Q: What does r2SCAN give for Ti₄W(010) [P2₁/m] (4.6 Å film)?
A: The density of states within about 0.2 eV of the Fermi level is 1.720 states/eV per atom.

Q: What does optB88-vdW give for the (111) surface of Y6In2C [Fm-3m] (16.8 Å film)?
A: The density of states within about 0.2 eV of the Fermi level is 0.746 states/eV per atom.

Task: estimate the HSE06 result for HfZrCuSi₄(001) [Cmcm] (3.7 Å film).
Answer: density of states within about 0.2 eV of the Fermi level 0.318 states/eV per atom

Q: What does PBEsol give for ScNi₂Al₂(100) [P4/nmm] (7.6 Å film)?
A: The density of states within about 0.2 eV of the Fermi level is 0.541 states/eV per atom.

Task: estimate the PBEsol result for IrNiSi(001) [P4/nmm] (11.9 Å film).
Answer: density of states within about 0.2 eV of the Fermi level 0.832 states/eV per atom

Task: estimate the PBEsol result for Co₂Pt(001) [I4₁/amd] (5.5 Å film).
Answer: density of states within about 0.2 eV of the Fermi level 1.499 states/eV per atom, spin polarisation near the Fermi level -74.62 % and largest spin moment on one atom 1.987 μB

Task: estimate the HSE06 result for TaNb₂W₃(110) [P4/mmm] (9.1 Å film).
Answer: density of states within about 0.2 eV of the Fermi level 0.649 states/eV per atom

Q: What does SG4 give for a (111) slab of Ag₃ZnIn₈ (about 11 Å thick, with Sn for the outermost In)?
A: The density of states within about 0.2 eV of the Fermi level is 0.474 states/eV per atom.